Simulation summary

BLYP predicts that Ag₃Au₃TaNbS₈ (space group C222) has a mean electron mass of 0.36 electron masses.
PBEsol predicts that NaMgTeI (space group P3m1) has an elastic constant C13 of 14.92 GPa, an elastic constant C33 of 38.90 GPa, an elastic constant C44 of 6.25 GPa, a Poisson's ratio (Hill average) of 0.329, a longitudinal speed of sound in a polycrystal of 3.067 km/s and a transverse speed of sound in a polycrystal of 1.549 km/s.
TM predicts that BiIn₂SbTe₆ (space group Pm) has a calculated smallest direct gap of 0.363 eV.
MACE-MPA-0 (machine-learned potential) gives Sr3Sc2Ag2O5Se2 (space group I4/mmm) a volume of 17.4 Å³ per atom.